| formula | case | method | remark | result |
|---|---|---|---|---|
| monolayer WSe<sub>2</sub> with an adsorbed Co_6 cluster | lowest flat-lying form | r²SCAN+rVV10 | - | d<sub>min</sub>(Co-Co) in the cluster 2.35 Å; min. distance to a surface selenium atom 2.41 Å; cluster net charge from Bader analysis 0.69 e; cluster net spin magnetic moment from Hirshfeld analysis 12.0 μ_B; adhesion energy relative to the free cluster frozen in its supported geometry (positive = bound) 3.58 eV |
| a 3-atom Co cluster on Mo(110) | lowest flat-lying form | r²SCAN+rVV10 | its magnetic state differs between methods | d<sub>min</sub>(Co-Co) in the cluster 2.45 Å; min. distance to a surface molybdenum atom 2.41 Å; cluster net charge from Bader analysis -0.63 e; cluster net spin magnetic moment from Hirshfeld analysis 5.7 μ_B; adhesion energy relative to the free cluster frozen in its supported geometry (positive = bound) 9.62 eV |
| a 3-atom Co cluster on Ru(0001), with a quarter layer of O in hcp hollows (2×2) | lowest flat-lying form | r²SCAN+rVV10 | the program warned about an electronic state; the slab's magnetism may be an artefact | d<sub>min</sub>(Co-Co) in the cluster 2.34 Å; min. distance to a surface oxygen atom 1.95 Å; cluster net charge from Bader analysis 1.13 e; cluster net spin magnetic moment from Hirshfeld analysis 6.1 μ_B; adhesion energy relative to the free cluster frozen in its supported geometry (positive = bound) 7.69 eV |
| cobalt cluster containing 4 atoms, supported on platinum(111) | lowest heaped or upright form | r²SCAN+rVV10 | - | d<sub>min</sub>(Co-Co) in the cluster 2.30 Å; min. distance to a surface platinum atom 2.47 Å; cluster net charge from Bader analysis 1.36 e; cluster net spin magnetic moment from Hirshfeld analysis 8.9 μ_B; adhesion energy relative to the free cluster frozen in its supported geometry (positive = bound) 9.44 eV |